Relaxed structures from a DFT study of an adlayer of CH2CHCH2 on Al-terminated NiAl(100)

They can include metastable forms and reference structures, such as a clean host or a free molecule. Learned potentials proposed many of the starting structures, and made any amorphous part.

A slab (Al48C15H25Ni36), relaxed in rev-vdW-DF2 with the first 48 atoms held:
124
Lattice="10.3862 0 0 -3.9947 9.5872 0 0 0 27.5" pbc="T T F"
Al 1.997 0.4 6
Al 5.992 1.198 6
Al -0.399 1.997 6
Al 3.595 2.796 6
Al 7.59 3.595 6
Al 1.198 4.394 6
Al 5.193 5.193 6
Al -1.198 5.992 6
Al 2.796 6.791 6
Al 6.791 7.59 6
Al 0.399 8.389 6
Al 4.394 9.188 6
Ni 0 0 7.44
Ni 3.995 0.799 7.44
Ni 7.989 1.598 7.44
Ni 1.598 2.397 7.44
Ni 5.593 3.196 7.44
Ni -0.799 3.995 7.44
Ni 3.196 4.794 7.44
Ni 7.19 5.593 7.44
Ni 0.799 6.392 7.44
Ni 4.794 7.19 7.44
Ni -1.598 7.989 7.44
Ni 2.397 8.788 7.44
Al 1.997 0.4 8.881
Al 5.992 1.198 8.881
Al -0.399 1.997 8.881
Al 3.595 2.796 8.881
Al 7.59 3.595 8.881
Al 1.198 4.394 8.881
Al 5.193 5.193 8.881
Al -1.198 5.992 8.881
Al 2.796 6.791 8.881
Al 6.791 7.59 8.881
Al 0.399 8.389 8.881
Al 4.394 9.188 8.881
Ni 0 0 10.321
Ni 3.995 0.799 10.321
Ni 7.989 1.598 10.321
Ni 1.598 2.397 10.321
Ni 5.593 3.196 10.321
Ni -0.799 3.995 10.321
Ni 3.196 4.794 10.321
Ni 7.19 5.593 10.321
Ni 0.799 6.392 10.321
Ni 4.794 7.19 10.321
Ni -1.598 7.989 10.321
Ni 2.397 8.788 10.321
Al 5.993 1.193 11.75
Al 3.601 2.773 11.736
Al 7.572 3.595 11.746
Al 1.186 4.385 11.721
Al 5.211 5.198 11.739
Al -1.205 6.009 11.742
Al 2.808 6.784 11.719
Al 0.391 8.401 11.742
Al 1.982 0.389 11.756
Al -0.401 1.986 11.755
Al 6.796 7.601 11.76
Al 4.413 9.208 11.757
Ni -0.832 4.001 13.087
Ni 3.206 4.767 13.054
Ni 0.819 6.404 13.117
Ni 2.422 8.761 13.089
Ni 3.977 0.787 13.211
Ni 7.988 1.637 13.208
Ni 1.592 2.392 13.163
Ni 5.593 3.187 13.169
Ni 7.201 5.581 13.221
Ni 4.782 7.201 13.171
Ni -1.586 7.998 13.235
Ni 10.372 0.024 13.291
Al 1.245 4.429 14.535
Al 2 0.406 14.642
Al 5.968 1.206 14.598
Al 3.565 2.815 14.619
Al 5.178 5.173 14.594
Al -1.16 5.976 14.595
Al 2.807 6.732 14.604
Al 6.762 7.56 14.588
Al 0.482 8.364 14.622
Al -0.403 2.092 14.656
Al 7.596 3.652 14.727
Al 4.337 9.184 14.651
C 6.163 0.348 16.445
C 0.431 4.381 16.387
C 4.329 4.922 16.442
C -0.067 2.94 16.495
C 3.72 3.509 16.515
C -0.568 5.53 16.469
C 3.337 6.088 16.471
C 1.158 8.774 16.501
C 3.644 9.501 16.535
H 6.079 3.229 16.568
C 7.161 3.353 16.707
C 6.771 7.665 16.728
C 1.765 0.15 16.756
H -0.025 6.415 16.841
H 8.262 0.738 16.928
H 7.554 2.343 16.86
H 0.775 2.383 16.922
H 3.86 6.958 16.889
C -2.387 8.337 16.864
H 0.855 0.706 16.986
H 6.745 6.614 17.019
H -1.488 7.722 16.96
H 1.578 7.89 17.008
H 5.861 8.229 16.961
H 4.386 2.822 17.066
H 2.766 3.495 17.066
H 1.216 4.538 17.143
H 2.47 5.901 17.125
H 0.292 9.081 17.107
H 2.671 0.589 17.188
H 5.928 1.074 17.241
H -0.904 2.828 17.195
H -1.386 5.331 17.175
H 5.063 5.053 17.252
H 3.768 8.676 17.256
C 7.351 4.099 17.974
H 6.947 5.114 18.037
H 8.3 2.589 19.14
C 7.899 3.605 19.096
H 7.966 4.203 20.005

A slab (Al48C18H30Ni36), relaxed in rev-vdW-DF2 with the first 48 atoms held:
132
Lattice="10.3862 0 0 -3.9947 9.5872 0 0 0 27.5" pbc="T T F"
Al 1.997 0.4 6
Al 5.992 1.198 6
Al -0.399 1.997 6
Al 3.595 2.796 6
Al 7.59 3.595 6
Al 1.198 4.394 6
Al 5.193 5.193 6
Al -1.198 5.992 6
Al 2.796 6.791 6
Al 6.791 7.59 6
Al 0.399 8.389 6
Al 4.394 9.188 6
Ni 0 0 7.44
Ni 3.995 0.799 7.44
Ni 7.989 1.598 7.44
Ni 1.598 2.397 7.44
Ni 5.593 3.196 7.44
Ni -0.799 3.995 7.44
Ni 3.196 4.794 7.44
Ni 7.19 5.593 7.44
Ni 0.799 6.392 7.44
Ni 4.794 7.19 7.44
Ni -1.598 7.989 7.44
Ni 2.397 8.788 7.44
Al 1.997 0.4 8.881
Al 5.992 1.198 8.881
Al -0.399 1.997 8.881
Al 3.595 2.796 8.881
Al 7.59 3.595 8.881
Al 1.198 4.394 8.881
Al 5.193 5.193 8.881
Al -1.198 5.992 8.881
Al 2.796 6.791 8.881
Al 6.791 7.59 8.881
Al 0.399 8.389 8.881
Al 4.394 9.188 8.881
Ni 0 0 10.321
Ni 3.995 0.799 10.321
Ni 7.989 1.598 10.321
Ni 1.598 2.397 10.321
Ni 5.593 3.196 10.321
Ni -0.799 3.995 10.321
Ni 3.196 4.794 10.321
Ni 7.19 5.593 10.321
Ni 0.799 6.392 10.321
Ni 4.794 7.19 10.321
Ni -1.598 7.989 10.321
Ni 2.397 8.788 10.321
Al 2.001 0.398 11.746
Al -0.418 1.974 11.742
Al 3.609 2.769 11.741
Al 1.188 4.415 11.72
Al 5.183 5.185 11.733
Al -1.201 5.992 11.727
Al 2.808 6.819 11.745
Al 6.802 7.598 11.74
Al 6.002 1.206 11.776
Al 7.582 3.568 11.752
Al 0.422 8.41 11.754
Al 4.374 9.189 11.774
Ni 1.582 2.415 13.06
Ni -0.793 3.985 13.133
Ni 3.183 4.777 13.067
Ni 7.162 5.567 13.072
Ni 0.817 6.443 13.133
Ni 4.022 0.77 13.223
Ni 5.564 3.183 13.23
Ni 4.827 7.19 13.17
Ni -1.563 7.996 13.155
Ni 6.361 9.552 13.186
Ni 7.996 1.592 13.265
Ni 2.396 8.861 13.299
Al -1.137 5.972 14.53
Al 1.944 0.363 14.577
Al -0.366 2.052 14.608
Al 3.497 2.774 14.625
Al 7.586 3.677 14.631
Al 1.234 4.406 14.588
Al 5.12 5.159 14.632
Al 2.811 6.819 14.558
Al 6.84 7.474 14.623
Al 5.972 1.285 14.759
Al 0.348 8.351 14.755
Al 4.428 9.194 14.757
C 1.672 1.189 16.424
C 1.679 5.151 16.425
C -1.879 5.803 16.397
C 2.937 6.016 16.409
C 0.332 1.931 16.493
C 2.891 2.102 16.465
C 7.914 4.403 16.5
C 4.276 5.266 16.488
C -2.881 6.94 16.477
H 4.898 7.612 16.528
H 7.483 1.952 16.623
H 0.81 5.792 16.622
C 6.493 1.473 16.728
C 4.936 8.7 16.686
H 6.004 8.964 16.712
H 3.76 1.545 16.833
H 1.7 8.337 16.774
C 0.609 8.496 16.797
H 4.152 4.268 16.93
H -2.379 7.841 16.867
H 0.461 9.575 16.931
H 6.715 0.441 17.015
H 0.422 2.908 16.991
H 8.639 3.715 16.97
H -0.421 1.368 17.061
H 7.009 4.389 17.127
H 4.981 5.793 17.15
H -1.085 5.941 17.145
H 1.732 0.401 17.195
H 2.752 2.933 17.172
H 1.696 4.393 17.225
H 6.684 6.714 17.178
H 2.889 6.775 17.206
H 5.545 3.194 17.731
C 5.777 2.132 17.847
C 0.074 7.813 17.999
C 4.362 8.958 18.029
H 0.456 6.808 18.205
H 3.353 8.572 18.219
H -1.135 9.37 18.814
C -0.757 8.349 18.907
H 10.013 0.333 18.964
C 5.431 1.548 19.004
C 4.996 9.544 19.055
H 5.628 0.493 19.205
H 4.925 2.114 19.788
H -1.071 7.783 19.785
H 8.503 0.078 20.023

A slab (Al48C18H30Ni36), relaxed in rev-vdW-DF2 with the first 48 atoms held:
132
Lattice="10.3862 0 0 -3.9947 9.5872 0 0 0 27.5" pbc="T T F"
Al 1.997 0.4 6
Al 5.992 1.198 6
Al -0.399 1.997 6
Al 3.595 2.796 6
Al 7.59 3.595 6
Al 1.198 4.394 6
Al 5.193 5.193 6
Al -1.198 5.992 6
Al 2.796 6.791 6
Al 6.791 7.59 6
Al 0.399 8.389 6
Al 4.394 9.188 6
Ni 0 0 7.44
Ni 3.995 0.799 7.44
Ni 7.989 1.598 7.44
Ni 1.598 2.397 7.44
Ni 5.593 3.196 7.44
Ni -0.799 3.995 7.44
Ni 3.196 4.794 7.44
Ni 7.19 5.593 7.44
Ni 0.799 6.392 7.44
Ni 4.794 7.19 7.44
Ni -1.598 7.989 7.44
Ni 2.397 8.788 7.44
Al 1.997 0.4 8.881
Al 5.992 1.198 8.881
Al -0.399 1.997 8.881
Al 3.595 2.796 8.881
Al 7.59 3.595 8.881
Al 1.198 4.394 8.881
Al 5.193 5.193 8.881
Al -1.198 5.992 8.881
Al 2.796 6.791 8.881
Al 6.791 7.59 8.881
Al 0.399 8.389 8.881
Al 4.394 9.188 8.881
Ni 0 0 10.321
Ni 3.995 0.799 10.321
Ni 7.989 1.598 10.321
Ni 1.598 2.397 10.321
Ni 5.593 3.196 10.321
Ni -0.799 3.995 10.321
Ni 3.196 4.794 10.321
Ni 7.19 5.593 10.321
Ni 0.799 6.392 10.321
Ni 4.794 7.19 10.321
Ni -1.598 7.989 10.321
Ni 2.397 8.788 10.321
Al 1.99 0.394 11.726
Al -0.441 1.971 11.745
Al 3.621 2.798 11.684
Al 1.193 4.407 11.716
Al 5.2 5.192 11.74
Al -1.207 5.991 11.733
Al 2.805 6.834 11.743
Al 0.421 8.387 11.746
Al 6.009 1.193 11.773
Al 7.6 3.575 11.76
Al 6.773 7.584 11.752
Al 4.381 9.196 11.793
Ni 1.574 2.397 13.011
Ni 3.195 4.856 13.122
Ni -1.602 8.009 13.08
Ni 4.019 0.769 13.165
Ni 5.673 3.169 13.236
Ni -0.792 3.974 13.156
Ni 7.182 5.567 13.176
Ni 0.799 6.384 13.151
Ni 6.372 9.566 13.22
Ni 7.955 1.585 13.325
Ni 4.801 7.2 13.253
Ni 2.391 8.845 13.313
Al 3.556 2.806 14.331
Al 2.01 0.463 14.595
Al -0.361 2.009 14.603
Al 1.246 4.353 14.561
Al 5.168 5.149 14.567
Al -1.16 5.96 14.554
Al 2.74 6.797 14.578
Al 6.867 7.581 14.638
Al 0.314 8.359 14.632
Al 7.669 3.678 14.73
Al 5.935 1.246 14.794
Al 4.407 9.144 14.794
C 0.551 2.265 16.423
C -1.359 6.753 16.403
C 1.676 1.217 16.458
C 1.091 3.695 16.465
C -2.815 7.211 16.501
C -0.336 7.881 16.505
H 4.387 0.71 16.674
H 8.258 2.476 16.709
C 4.751 4.914 16.657
C 2.817 6.542 16.655
C 5.47 0.867 16.767
H 8.382 0.895 16.801
C 7.701 3.425 16.758
H 4.131 4.027 16.822
C 4.178 6.183 16.777
H 1.913 9.442 16.827
C 4.746 9.44 16.823
H 5.844 9.497 16.826
H 2.587 1.64 16.918
H 6.655 3.137 16.919
H 0.362 4.385 16.921
H 2.069 5.793 16.922
H 6.976 6.395 16.939
H 4.887 7.009 16.865
H 5.768 4.822 17.036
H 2.587 7.542 17.03
H 1.399 0.367 17.103
H 2.007 3.756 17.081
H 0.543 7.546 17.076
H -0.743 8.741 17.058
H -1.16 5.988 17.168
H -2.914 8.066 17.191
H -0.142 2.09 17.263
C 8.208 4.123 17.962
C 5.72 1.558 18.057
H -1.09 4.141 18.078
C 4.303 8.89 18.129
H 6.752 1.587 18.419
H 3.241 8.99 18.377
H 3.719 2.086 18.589
C 4.78 2.096 18.851
H 6.168 8.216 18.922
H 6.395 4.616 18.991
C 7.486 4.636 18.972
C 5.092 8.342 19.067
H 5.047 2.554 19.804
H 7.98 5.09 19.832
H 4.679 8.003 20.018

A slab (Al48C18H30Ni36), relaxed in rev-vdW-DF2 with the first 48 atoms held:
132
Lattice="10.3862 0 0 -3.9947 9.5872 0 0 0 27.5" pbc="T T F"
Al 1.997 0.4 6
Al 5.992 1.198 6
Al -0.399 1.997 6
Al 3.595 2.796 6
Al 7.59 3.595 6
Al 1.198 4.394 6
Al 5.193 5.193 6
Al -1.198 5.992 6
Al 2.796 6.791 6
Al 6.791 7.59 6
Al 0.399 8.389 6
Al 4.394 9.188 6
Ni 0 0 7.44
Ni 3.995 0.799 7.44
Ni 7.989 1.598 7.44
Ni 1.598 2.397 7.44
Ni 5.593 3.196 7.44
Ni -0.799 3.995 7.44
Ni 3.196 4.794 7.44
Ni 7.19 5.593 7.44
Ni 0.799 6.392 7.44
Ni 4.794 7.19 7.44
Ni -1.598 7.989 7.44
Ni 2.397 8.788 7.44
Al 1.997 0.4 8.881
Al 5.992 1.198 8.881
Al -0.399 1.997 8.881
Al 3.595 2.796 8.881
Al 7.59 3.595 8.881
Al 1.198 4.394 8.881
Al 5.193 5.193 8.881
Al -1.198 5.992 8.881
Al 2.796 6.791 8.881
Al 6.791 7.59 8.881
Al 0.399 8.389 8.881
Al 4.394 9.188 8.881
Ni 0 0 10.321
Ni 3.995 0.799 10.321
Ni 7.989 1.598 10.321
Ni 1.598 2.397 10.321
Ni 5.593 3.196 10.321
Ni -0.799 3.995 10.321
Ni 3.196 4.794 10.321
Ni 7.19 5.593 10.321
Ni 0.799 6.392 10.321
Ni 4.794 7.19 10.321
Ni -1.598 7.989 10.321
Ni 2.397 8.788 10.321
Al 1.983 0.391 11.721
Al -0.441 1.974 11.739
Al 3.618 2.804 11.677
Al 1.194 4.408 11.72
Al 5.208 5.195 11.746
Al -1.208 5.993 11.741
Al 2.809 6.833 11.742
Al 0.418 8.383 11.74
Al 6.005 1.192 11.766
Al 7.595 3.578 11.762
Al 6.779 7.577 11.758
Al 4.384 9.192 11.789
Ni 1.569 2.393 13.008
Ni 3.994 0.774 13.133
Ni 3.213 4.874 13.133
Ni -1.6 8.017 13.091
Ni 5.653 3.162 13.229
Ni -0.803 3.979 13.164
Ni 7.185 5.55 13.208
Ni 0.806 6.386 13.153
Ni 6.378 9.566 13.216
Ni 7.961 1.597 13.292
Ni 4.818 7.201 13.26
Ni 2.38 8.829 13.297
Al 3.541 2.809 14.316
Al 1.993 0.479 14.614
Al -0.354 2.04 14.593
Al 1.259 4.368 14.553
Al 5.173 5.15 14.595
Al -1.153 5.939 14.564
Al 2.755 6.813 14.589
Al 0.316 8.351 14.627
Al 5.946 1.184 14.745
Al 6.888 7.577 14.654
Al 4.391 9.184 14.748
Al 7.642 3.619 14.768
H 4.123 0.766 16.244
C 0.552 2.315 16.426
C -1.308 6.735 16.412
C 1.592 1.19 16.495
C 1.168 3.713 16.456
C -2.771 7.171 16.52
C -0.313 7.896 16.509
H 9.309 0.811 16.567
C 5.009 1.331 16.569
H 4.688 2.391 16.573
C 4.74 5.006 16.695
C 2.831 6.656 16.69
C 4.939 9.374 16.712
H 8.056 2.232 16.761
C 7.608 3.238 16.801
C 4.183 6.286 16.827
H 5.851 8.763 16.768
H 4.069 4.157 16.852
H 2.072 5.911 16.946
H 7.03 6.326 16.917
H 4.896 7.102 16.941
H 1.166 0.327 17.03
H 6.55 3.065 17.025
H 2.11 3.723 17.034
H 0.495 4.429 16.959
H 2.61 7.668 17.041
H 2.473 1.5 17.082
H 5.741 4.877 17.11
H 0.567 7.585 17.088
H -0.753 8.743 17.059
H -1.09 5.979 17.182
H -0.153 2.214 17.269
H -2.87 7.987 17.258
H -1.063 3.997 17.947
C 8.23 3.967 17.93
C 5.259 0.909 17.965
C 4.266 9.381 18.026
H 1.462 9.431 18.115
H 7.493 0.557 18.167
C 5.179 1.695 19.048
H 4.954 2.761 18.968
C 7.595 4.538 18.966
H 5.365 7.852 19.043
H 6.508 4.522 19.071
C 4.574 8.608 19.081
H 8.152 5.036 19.761
H 4.052 8.723 20.032
H 5.338 1.301 20.052

A slab (Al48C18H30Ni36), relaxed in rev-vdW-DF2 with the first 48 atoms held:
132
Lattice="10.3862 0 0 -3.9947 9.5872 0 0 0 27.5" pbc="T T F"
Al 1.997 0.4 6
Al 5.992 1.198 6
Al -0.399 1.997 6
Al 3.595 2.796 6
Al 7.59 3.595 6
Al 1.198 4.394 6
Al 5.193 5.193 6
Al -1.198 5.992 6
Al 2.796 6.791 6
Al 6.791 7.59 6
Al 0.399 8.389 6
Al 4.394 9.188 6
Ni 0 0 7.44
Ni 3.995 0.799 7.44
Ni 7.989 1.598 7.44
Ni 1.598 2.397 7.44
Ni 5.593 3.196 7.44
Ni -0.799 3.995 7.44
Ni 3.196 4.794 7.44
Ni 7.19 5.593 7.44
Ni 0.799 6.392 7.44
Ni 4.794 7.19 7.44
Ni -1.598 7.989 7.44
Ni 2.397 8.788 7.44
Al 1.997 0.4 8.881
Al 5.992 1.198 8.881
Al -0.399 1.997 8.881
Al 3.595 2.796 8.881
Al 7.59 3.595 8.881
Al 1.198 4.394 8.881
Al 5.193 5.193 8.881
Al -1.198 5.992 8.881
Al 2.796 6.791 8.881
Al 6.791 7.59 8.881
Al 0.399 8.389 8.881
Al 4.394 9.188 8.881
Ni 0 0 10.321
Ni 3.995 0.799 10.321
Ni 7.989 1.598 10.321
Ni 1.598 2.397 10.321
Ni 5.593 3.196 10.321
Ni -0.799 3.995 10.321
Ni 3.196 4.794 10.321
Ni 7.19 5.593 10.321
Ni 0.799 6.392 10.321
Ni 4.794 7.19 10.321
Ni -1.598 7.989 10.321
Ni 2.397 8.788 10.321
Al -0.421 1.965 11.747
Al 3.598 2.768 11.694
Al 7.604 3.573 11.738
Al 1.185 4.394 11.721
Al 5.194 5.204 11.72
Al -1.2 5.992 11.732
Al 2.802 6.84 11.738
Al 1.996 0.386 11.76
Al 5.989 1.192 11.774
Al 6.8 7.612 11.755
Al 0.413 8.399 11.759
Al 4.386 9.194 11.788
Ni 3.186 4.819 13.013
Ni 1.551 2.367 13.146
Ni 7.173 5.578 13.072
Ni 0.807 6.415 13.139
Ni 5.62 3.206 13.152
Ni -0.78 3.976 13.152
Ni 4.829 7.211 13.192
Ni -1.57 7.978 13.194
Ni 4.012 0.721 13.279
Ni 7.955 1.576 13.265
Ni 2.378 8.851 13.304
Ni 6.376 9.569 13.3
Al 3.58 2.827 14.358
Al 2.807 6.805 14.546
Al 1.998 0.39 14.621
Al -0.425 2.05 14.605
Al 7.57 3.649 14.604
Al 1.267 4.399 14.561
Al 5.124 5.162 14.603
Al -1.159 5.933 14.562
Al 6.84 7.474 14.65
Al 5.933 1.278 14.749
Al 0.355 8.291 14.772
Al 4.385 9.177 14.783
C 1.642 5.077 16.432
C 4.197 5.145 16.429
C -1.98 5.688 16.41
C 2.891 5.952 16.373
C 7.693 4.344 16.489
C 7.454 6.868 16.502
H 0.756 5.704 16.59
H 4.789 7.594 16.59
C 1.83 0.592 16.73
C 6.306 1.441 16.744
H 7.291 1.932 16.738
C -0.106 2.217 16.698
H 3.973 4.111 16.749
C 4.81 8.685 16.743
C 1.258 1.867 16.781
H 1.97 2.696 16.777
H 1.709 8.205 16.776
C 0.619 8.363 16.822
H 5.875 8.948 16.796
H -0.315 3.262 16.938
H -2.371 7.7 16.941
H 6.705 4.457 16.956
H 0.485 9.439 16.979
H 6.495 0.418 17.073
H 2.865 0.553 17.068
H 9.546 1.51 17.102
H 8.236 3.631 17.123
H -2.781 9.342 17.057
H 4.881 5.54 17.199
H -1.204 5.767 17.188
H 2.883 6.687 17.194
H 6.614 6.658 17.188
H 1.68 4.378 17.286
H 5.326 3.209 17.583
C 5.439 2.135 17.722
C 0.118 7.625 18.008
C 4.206 8.953 18.071
H 0.569 6.643 18.178
H 3.198 8.56 18.249
C 4.84 1.599 18.798
H -1.229 9.02 18.928
H 9.825 0.364 19.03
C -0.743 8.045 18.951
H 4.938 0.544 19.063
C 4.809 9.566 19.101
H 4.249 2.222 19.472
H -0.986 7.402 19.797
H 8.295 0.108 20.057

A slab (Al48C21H35Ni36), relaxed in rev-vdW-DF2 with the first 48 atoms held:
140
Lattice="10.3862 0 0 -3.9947 9.5872 0 0 0 27.5" pbc="T T F"
Al 1.997 0.4 6
Al 5.992 1.198 6
Al -0.399 1.997 6
Al 3.595 2.796 6
Al 7.59 3.595 6
Al 1.198 4.394 6
Al 5.193 5.193 6
Al -1.198 5.992 6
Al 2.796 6.791 6
Al 6.791 7.59 6
Al 0.399 8.389 6
Al 4.394 9.188 6
Ni 0 0 7.44
Ni 3.995 0.799 7.44
Ni 7.989 1.598 7.44
Ni 1.598 2.397 7.44
Ni 5.593 3.196 7.44
Ni -0.799 3.995 7.44
Ni 3.196 4.794 7.44
Ni 7.19 5.593 7.44
Ni 0.799 6.392 7.44
Ni 4.794 7.19 7.44
Ni -1.598 7.989 7.44
Ni 2.397 8.788 7.44
Al 1.997 0.4 8.881
Al 5.992 1.198 8.881
Al -0.399 1.997 8.881
Al 3.595 2.796 8.881
Al 7.59 3.595 8.881
Al 1.198 4.394 8.881
Al 5.193 5.193 8.881
Al -1.198 5.992 8.881
Al 2.796 6.791 8.881
Al 6.791 7.59 8.881
Al 0.399 8.389 8.881
Al 4.394 9.188 8.881
Ni 0 0 10.321
Ni 3.995 0.799 10.321
Ni 7.989 1.598 10.321
Ni 1.598 2.397 10.321
Ni 5.593 3.196 10.321
Ni -0.799 3.995 10.321
Ni 3.196 4.794 10.321
Ni 7.19 5.593 10.321
Ni 0.799 6.392 10.321
Ni 4.794 7.19 10.321
Ni -1.598 7.989 10.321
Ni 2.397 8.788 10.321
Al 1.975 0.365 11.719
Al 3.619 2.829 11.68
Al 1.196 4.39 11.721
Al -1.225 5.971 11.748
Al 2.833 6.819 11.741
Al 0.398 8.391 11.709
Al 6.012 1.231 11.765
Al -0.449 1.973 11.758
Al 7.597 3.602 11.79
Al 5.223 5.208 11.793
Al 6.768 7.554 11.773
Al 4.397 9.19 11.783
Ni 1.573 2.368 12.996
Ni 0.813 6.39 13.001
Ni 3.986 0.824 13.057
Ni -1.626 7.951 13.141
Ni -0.781 3.984 13.205
Ni 3.2 4.854 13.164
Ni 2.396 8.821 13.183
Ni 6.388 9.512 13.216
Ni 7.937 1.596 13.32
Ni 5.66 3.273 13.292
Ni 7.224 5.59 13.345
Ni 4.801 7.186 13.311
Al 3.551 2.787 14.339
Al 0.379 8.482 14.476
Al 2.043 0.449 14.56
Al -0.373 1.941 14.61
Al 1.251 4.296 14.609
Al 2.655 6.796 14.615
Al 5.892 1.183 14.708
Al -0.957 6.018 14.655
Al 4.392 9.174 14.719
Al 7.666 3.581 14.788
Al 5.108 5.242 14.797
Al 6.926 7.589 14.778
C 1.763 1.118 16.43
C 0.584 2.082 16.419
C 1.697 6.48 16.387
C 0.167 6.635 16.376
C -0.108 8.122 16.357
H 4.562 2.253 16.538
C 1.055 3.515 16.486
H 7.218 5.06 16.634
H -1.154 8.361 16.558
H 2.824 9.082 16.557
C 5.447 1.598 16.658
C 7.903 4.197 16.732
H 3.658 4.426 16.685
H -1.471 4.628 16.663
C 3.917 8.988 16.68
H 6.289 2.306 16.764
H 5.336 3.938 16.825
C 4.684 4.819 16.776
H 2.013 5.516 16.792
C 6.749 7.721 16.803
H 2.655 1.576 16.886
H 0.301 4.167 16.947
H 5.871 7.056 16.872
H 1.562 0.231 17.041
H 4.098 7.954 17.011
H 6.351 8.731 16.963
H 1.963 3.599 17.111
H 2.101 7.22 17.1
H 0.497 8.663 17.099
H -0.131 1.847 17.224
H -0.271 6.147 17.27
H 8.176 1.421 17.491
C 8.348 0.364 17.711
H -2.305 6.361 17.93
C -2.723 7.371 17.921
C 5.281 0.928 17.982
C 7.743 3.649 18.107
C 4.837 5.503 18.087
H 5.982 0.136 18.255
H 6.747 3.299 18.403
H 5.864 5.693 18.413
H 3.687 2.129 18.745
H 2.81 5.624 18.765
C 8.892 0.057 18.897
C 4.392 1.309 18.911
H -0.671 3.98 18.859
C 3.868 5.808 18.963
C -2.4 8.16 18.957
C 8.697 3.631 19.05
H -2.772 9.182 19.057
H 5.092 8.61 19.189
H 9.163 0.841 19.608
H -1.731 7.799 19.741
H 4.343 0.809 19.879
H 4.116 6.248 19.93
H 8.483 3.258 20.052

A slab (Al48C21H35Ni36), relaxed in rev-vdW-DF2 with the first 48 atoms held:
140
Lattice="10.3862 0 0 -3.9947 9.5872 0 0 0 27.5" pbc="T T F"
Al 1.997 0.4 6
Al 5.992 1.198 6
Al -0.399 1.997 6
Al 3.595 2.796 6
Al 7.59 3.595 6
Al 1.198 4.394 6
Al 5.193 5.193 6
Al -1.198 5.992 6
Al 2.796 6.791 6
Al 6.791 7.59 6
Al 0.399 8.389 6
Al 4.394 9.188 6
Ni 0 0 7.44
Ni 3.995 0.799 7.44
Ni 7.989 1.598 7.44
Ni 1.598 2.397 7.44
Ni 5.593 3.196 7.44
Ni -0.799 3.995 7.44
Ni 3.196 4.794 7.44
Ni 7.19 5.593 7.44
Ni 0.799 6.392 7.44
Ni 4.794 7.19 7.44
Ni -1.598 7.989 7.44
Ni 2.397 8.788 7.44
Al 1.997 0.4 8.881
Al 5.992 1.198 8.881
Al -0.399 1.997 8.881
Al 3.595 2.796 8.881
Al 7.59 3.595 8.881
Al 1.198 4.394 8.881
Al 5.193 5.193 8.881
Al -1.198 5.992 8.881
Al 2.796 6.791 8.881
Al 6.791 7.59 8.881
Al 0.399 8.389 8.881
Al 4.394 9.188 8.881
Ni 0 0 10.321
Ni 3.995 0.799 10.321
Ni 7.989 1.598 10.321
Ni 1.598 2.397 10.321
Ni 5.593 3.196 10.321
Ni -0.799 3.995 10.321
Ni 3.196 4.794 10.321
Ni 7.19 5.593 10.321
Ni 0.799 6.392 10.321
Ni 4.794 7.19 10.321
Ni -1.598 7.989 10.321
Ni 2.397 8.788 10.321
Al 1.971 0.363 11.722
Al 3.621 2.831 11.675
Al 1.202 4.393 11.719
Al -1.226 5.976 11.745
Al 2.831 6.822 11.745
Al 0.394 8.391 11.711
Al 6.013 1.226 11.761
Al -0.448 1.969 11.759
Al 7.604 3.6 11.785
Al 5.225 5.209 11.788
Al 6.762 7.551 11.777
Al 4.394 9.184 11.789
Ni 1.577 2.369 12.991
Ni 0.805 6.393 13.006
Ni 3.983 0.829 13.053
Ni -1.639 7.954 13.148
Ni -0.772 3.995 13.192
Ni 3.21 4.863 13.167
Ni 2.386 8.827 13.197
Ni 6.379 9.494 13.229
Ni 7.934 1.592 13.321
Ni 5.673 3.262 13.262
Ni 7.235 5.585 13.341
Ni 4.793 7.163 13.326
Al 3.555 2.784 14.331
Al 0.369 8.499 14.48
Al 2.037 0.447 14.565
Al -0.379 1.938 14.593
Al 1.255 4.289 14.59
Al 2.62 6.789 14.628
Al 5.891 1.225 14.714
Al -0.962 6.034 14.661
Al 4.377 9.161 14.719
Al 7.71 3.589 14.791
Al 5.164 5.162 14.78
Al 6.917 7.564 14.806
C 1.697 1.111 16.431
C 0.55 2.105 16.403
C 1.632 6.512 16.415
C 0.11 6.707 16.386
C -0.131 8.203 16.368
H 4.445 2.37 16.495
C 1.024 3.534 16.465
H 3.644 4.36 16.521
C 5.383 1.784 16.631
H -1.667 4.918 16.643
H -1.171 8.459 16.581
H 2.81 9.099 16.585
H 6.15 2.576 16.712
C 7.896 4.19 16.75
C 4.453 5.093 16.715
C 3.906 9.003 16.688
H 6.982 4.813 16.779
H 1.91 5.544 16.836
H 3.935 6.062 16.786
C 6.724 7.622 16.847
H 2.589 1.519 16.932
H 0.245 4.184 16.885
H 5.882 6.913 16.905
H 1.43 0.215 17
H 4.09 7.98 17.044
H 6.294 8.62 17.002
H 1.909 3.634 17.122
H 2.047 7.251 17.126
H 0.491 8.73 17.106
H -0.175 1.895 17.202
H -0.347 6.241 17.28
H 8.215 1.451 17.387
C 8.374 0.407 17.669
C 5.276 1.103 17.956
C -2.758 7.295 17.977
C 8.032 3.564 18.094
C 5.012 4.791 18.055
H -2.453 6.252 18.07
H 6.054 0.383 18.218
H 5.398 3.784 18.218
H 7.228 2.898 18.421
H 3.553 2.097 18.742
H -0.562 4.503 18.794
C 8.95 0.164 18.854
C 4.352 1.367 18.891
C -2.351 8.129 18.947
C -1.394 3.825 18.995
H 4.604 6.638 19.033
H -2.625 9.186 18.975
C 5.008 5.625 19.103
H 5.16 8.738 19.206
H 9.261 0.986 19.502
H -1.716 7.765 19.757
H 4.366 0.846 19.85
H 8.965 3.368 19.985
H 5.418 5.322 20.067
